Within DFT (PBEsol), zirconium silicate (ZrSiO4) (I-4m2) is found to have a calculated direct band gap of 3.494 eV.
Within HSE06 hybrid DFT, LaInF6 (Fm-3m) (+1% isotropic strain within the (001) plane) is found to have a calculated direct band gap of 8.197 eV, an elastic strain energy of 2.608 meV atom⁻¹ and a mean in-plane stress (negative in compression) of 1.905 GPa.
Within SCAN, Al7As2Sb5 (R3m) (+2% axial strain in the [11-20] direction) is found to have a calculated direct band gap of 0.550 eV.
Cd3ZnS4 (P-4m2) was studied in GW (G0W0 from PBEsol), where its calculated direct band gap equals 2.035 eV.
Within LDA (VWN), beryllium sulfide (BeS) (P42/mnm) (+1% axial strain in the [001] direction) is found to have a calculated direct band gap of 3.729 eV.
Within DFT-LDA, cadmium cyanamide (CdCN2) (R-3m) (+0.5% isotropic strain within the (0001) plane) is found to have a calculated direct band gap of 2.286 eV.
La2Br4ICl (Amm2) (shear strain of +3.6% between the [010] and [100] directions) was studied in HSE06 hybrid DFT, where its calculated direct band gap equals 3.419 eV.
KTlI2 (R3m) (+1.5% uniaxial strain along [11-20]) was studied in HSE06 hybrid DFT, where its calculated direct band gap equals 3.616 eV, its elastic strain energy equals 0.332 meV atom⁻¹ and its uniaxial stress σ (positive in tension) equals 0.154 GPa.